DFT results

Task: estimate the r2SCAN+rVV10 result for a surface O atom (bonded to 2 Zr, and to Al of the adsorbate; accepting an H bond from O; 0.2 Å below the adsorbate-free surface's top heavy atom) beside the adsorbed product of the step O-H* + AlEt3 → O-AlEt2* + C2H6 on hydroxylated monoclinic ZrO2 (001) facet with 7.5 μ-OH groups per nm² (areal coverage of 0.93 per square nanometer) (remark: the product may have lower forms).
Answer: shortest bond length O-Zr 2.03 Å, longest bond length O-Zr 2.14 Å, bond length O-Al (to the adsorbate) 1.86 Å and hydrogen-bond length from H to its acceptor (accepted from O) 2.12 Å